DFT results

formula & case & theory & remark & single-mode anharmonic fundamental ν01 [cm⁻¹] & anharmonic first-overtone frequency [cm⁻¹] & anharmonic v = 0 → 1 transition wavenumber on deuteration (H → D) [cm⁻¹] & ν(H)/ν(D) (anharmonic) & relative anharmonic shift from the harmonic wavenumber [%] \\
\hline
cuprite (Cu₂O) & Na–H complex (Na_{Cu}–Hᵢ), charge +1, C1 symmetry, local vibrational mode: the highest of 6, mainly a stretch of O-H & r2SCAN meta-GGA & the structure may be metastable in r2SCAN; the neighbours' giving way would lower it by roughly 2% & 3101 & 5897 & 2314 & 1.340 & -7.9 \\
GaSb & vacancy–H complex (V_{Sb}–Hᵢ), charge +2, C3v symmetry, local vibrational mode: the highest of 2, mainly a stretch of Ga-H & r2SCAN meta-GGA & - & 1654 & 3218 & 1196 & 1.383 & -5.0 \\